| crystal | theory | remark | segregation energy from its most stable site in bulk Ru (negative if bound) [eV] |
|---|---|---|---|
| Al diffusion along the (21-31) twin boundary in hcp Ru | r²SCAN | this method missed its lab check | -0.59 |